Calculated properties

formula & symmetry & system & method & remark & result \\
\hline
Y$_6$RhTe$_2$ & P31m & neutral Te interstitial (Te$_\text{i}$), relative to the pure elements, supercell of 27 atoms & r²SCAN & - & formation energy E$_f$ -0.35 eV \\
Li$_8$TeS$_3$ & Pm$\bar{3}$m & - & r²SCAN & - & hole conductivity effective mass (directional harmonic mean) 0.645 m0 \\
Sc$_2$S & P6$_3$/mmc & (10$\bar{1}$0) face, 14.8 Å thick layer & r²SCAN & - & calculated band-gap energy 0.00 eV \\
Cd$_2$Al$_3$InO$_8$ & R$\bar{3}$m & - & HSE06 & - & arithmetic mean of the Voigt and Reuss shear moduli 72.26 GPa; Young's modulus (Voigt–Reuss–Hill average) 190.8 GPa; mixing energy relative to CdIn$_2$O$_4$ and CdAl$_2$O$_4$ in the Fd$\bar{3}$m structure 21.92 meV atom⁻¹; Poisson's ratio (Hill) 0.320; polycrystalline longitudinal elastic wave velocity v$_l$ 6.860 km s⁻¹; transverse elastic wave velocity in the polycrystal 3.528 km s⁻¹ \\
SrRu$_2$O$_6$ & P$\bar{3}$1m & Si at the O position (Si$_\text{O}$), 16.7% Si substitution & PBEsol+DMFT & - & maximum long-time d-shell magnetic moment in the paramagnetic phase 0.371 Bohr magnetons; largest instantaneous d-shell moment m$_{inst}$ 1.611 Bohr magnetons \\
MgAu$_2$ZnAl & P3m1 & (11$\bar{2}$0) face, 8.9 Å thick layer & GGA-PBEsol & - & surface energy 0.99 J/m² \\
SrCaIrRh$_3$ & R3m & - & r²SCAN & - & crystallographic density D$_x$ 9.461 g/cm3; mean nearest-neighbor separation 2.821 Å; average distance from Ca to its 16 nearest neighbors 3.191 Å; average distance from Sr to its 16 nearest neighbors 3.192 Å \\
HfZrAg & P4/mmm & (110) face, 4.5 Å thick layer & PET-MAD-S 1.6 (machine-learned potential) & - & surface energy 1.79 J/m² \\
HgZnSeTe & Pmn2$_1$ & (110) face, 7.7 Å thick layer & LDA & - & calculated band-gap energy 1.20 eV \\
Ga$_3$Al$_2$P$_3$Sb$_2$ & R3m & S at the Sb position (S$_\text{Sb}$) (next to 4 Ga), substituted fraction x = 1/8 & LDA & doubtful: it includes the strain energy of another functional's geometry & substitutional energy -0.67 eV \\
HfTi2Te6 & P-31m & sheet, 4 layers & rev-vdW-DF2 & - & electronic density of states near the Fermi level (within about 0.2 eV) 0.448 states/eV per atom \\
RhNi3Al4 & P4/mmm & Pd substituting for Rh, 1 in 4 & r²SCAN & - & electronic density of states near the Fermi level (within about 0.4 eV) 0.420 states/eV per atom \\
BiSeO & I4/mmm & P at the Se position (P$_\text{Se}$), substituted fraction x = 1/10 & HSE06 & - & calculated maximum gap around the Fermi energy 0.540 eV; calculated energy gap between occupied and unoccupied states 0.000 eV; net spin magnetization integrated over the cell 1 Bohr magnetons; largest on-site spin moment 0.199 Bohr magnetons \\
Hf2MnIr & P4/mmm & (110) surface, 11.2 Å film & BEEF-vdW & - & electronic density of states near the Fermi level (within about 0.2 eV) 0.598 states/eV per atom; spin polarization near E$_F$ -33.78 %; largest on-site spin moment 3.050 Bohr magnetons \\
TaRu$_2$Rh & P4/mmm & neutral Ru antisite on the Rh site (Ru$_\text{Rh}$), relative to the pure elements, supercell of 32 atoms & BEEF-vdW & doubtful: it includes the strain energy of another functional's geometry & formation energy E$_f$ 0.54 eV \\
Rh$_2$ZnSn$_4$ & R$\bar{3}$m & - & HSE06 & - & calculated band-gap energy 0.00 eV \\
Pt$_5$NiAl$_9$ & P3m1 & - & r²SCAN+rVV10 & - & electronic density of states near the Fermi level (within about 0.4 eV) 0.190 states/eV per atom \\
LaSeCl & Pnma & - & GGA-PBEsol & - & calculated smallest valence-to-conduction band gap at the same k-point 1.141 eV \\
CaLa$_2$Si$_2$ & P4/mbm & Zn at the Si position (Zn$_\text{Si}$), substituted fraction x = 1/12 & PET-OMat-S (machine-learned potential) & - & substitutional energy 1.27 eV \\
ZrPd14Au & P4/mmm & neutral Pd vacancy (site 1 of 5), 32-atom cell, from the pure elements & MACE-MPA-0 (machine-learned potential) & - & formation energy E$_f$ 1.51 eV \\
TiAl3-type TaPd$_3$ & - & Cd at the Pd position (Cd$_\text{Pd}$) (site 2 of 2), substituted fraction x = 1/27 & r²SCAN+D3(BJ)+SOC & - & electronic density of states near the Fermi level (within about 0.4 eV) 0.389 states/eV per atom \\
Bi$_2$Sb$_2$STe$_5$ & Cm & neutral S antisite on the Sb site (S$_\text{Sb}$) (site 2 of 2), relative to the pure elements, supercell of 30 atoms & HSE06+D3(BJ) & doubtful: it includes the strain energy of another functional's geometry & formation energy E$_f$ 1.87 eV \\
LaYCu$_2$O$_4$ & P$\bar{3}$m1 & S at the O position (S$_\text{O}$) (site 2 of 2), substituted fraction x = 1/16 & DD-r²SCANH & - & calculated maximum gap around the Fermi energy 4.280 eV; calculated energy gap between occupied and unoccupied states 4.280 eV \\
Ti$_6$PdAu & Pm$\bar{3}$ & Pt at the Pd position (Pt$_\text{Pd}$), substituted fraction x = 1/4 & r²SCAN+SOC & - & electronic density of states near the Fermi level (within about 0.4 eV) 1.123 states/eV per atom \\
Si$_3$Ge & Fmm2 & - & Tersoff (force field) & - & highest zone-center phonon frequency of the computed cell 549.9 1/cm; mixing energy relative to Si and Ge in the I4/mmm structure 5.732 meV atom⁻¹ \\
Sr$_3$Au$_2$Ga$_4$ & C2/m & - & GGA-PBEsol & - & formation energy -0.60 eV atom⁻¹ \\
GdRu$_4$Sn$_6$ & I$\bar{4}$2m & (100) face, 10.2 Å thick layer & HISS & - & E$_{vac}$ − E$_F$ 4.31 eV \\
MgPb3S3Se & Cm & (010) surface, 8.2 Å film & GGA-PBEsol & - & calculated band-gap energy 1.31 eV \\
SrIn$_6$Ga$_2$ & P4/mmm & neutral interstitial C (C$_\text{i}$), relative to the pure elements, supercell of 36 atoms & HSE06 & doubtful: it includes the strain energy of another functional's geometry & formation energy E$_f$ 3.04 eV \\
InSbSe$_3$ & P3m1 & isolated sheet, layer number N = 1 & r²SCAN+D3(BJ)-ATM & doubtful & E$_{vac}$ − E$_{CBM}$ 4.45 eV \\
CoPdNi$_4$ & P3m1 & (11$\bar{2}$0) face, 7.6 Å thick layer & HSE06 & doubtful: the run may have ended in a false, metastable or unconverged electronic or spin state & magnetic moment 0.97 μ_B/atom \\
Ta$_3$VN$_4$ & P$\bar{6}$m2 & neutral Ta antisite on the vanadium site (Ta$_\text{V}$), relative to the pure elements, supercell of 32 atoms & optB86b-vdW & doubtful: it includes the strain energy of another functional's geometry & formation energy E$_f$ -0.18 eV \\